Calculated properties

- Cd3Zn2Se2Te3 (Imm2): r²SCAN+rVV10 computed Eg (direct) 1.095 eV
- rock-salt GaTe (Fm-3m), Si substituting for Ga, 1 in 27: vdW-DF3-opt2 energy of substitution 0.87 eV
- Ta2WMn (Fm-3m), (110) surface, 6.6 Å film: HISS (remark: doubtful) total magnetic moment per atom 0.51 Bohr magnetons per atom
- CaMnIrGe2 (100) (I-4m2, #119), t_film = 8.0 Å: DFT-LDA electronic DOS in a window of about ±0.2 eV centered on the Fermi energy 0.531 states/eV per atom, spin polarisation in the vicinity of the Fermi level 0.61 %, maximum atom-resolved spin moment 3.474 μB
- HfSi2C3 (100) (Imm2, #44), t_film = 8.0 Å: r²SCAN ionization energy 4.45 eV
- SiS2, free-standing 2D crystal: r²SCAN ionization energy 6.78 eV
- Zr2Ti2Te3Se4S (Pm, #6): OFR2 (remark: doubtful: it includes the strain energy of another functional's geometry) mixing enthalpy with respect to P2/m ZrTiSe2S2 and P2/m ZrTiTe2Se2 9.154 meV atom⁻¹
- Ti2Ru3IrAl2 (P4/mmm, #123): HSE electronic DOS in a window of about ±0.4 eV centered on the Fermi energy 0.227 states/eV per atom